formula	system	method	remark	net Rh growth per cycle (100 °C) [atoms/nm²]
thermal ALD of Rh on Rh(100) from Rh(acac)(CO)2, then O3	doses: 10 Pa for 2 s then 100 Pa for 10 s, with 5 s purges, acac: acetylacetonate	a mean-field microkinetic model on rev-vdW-DF2 (worse than guessing on published processes)	this model missed its lab check; the model has no sink for the precursor's carbon, so any that stays limits growth; saturation is unsure, as dense layers rebuild the surface; self-limited growth; the cycles swing, perhaps falsely, and their mean is taken	1.7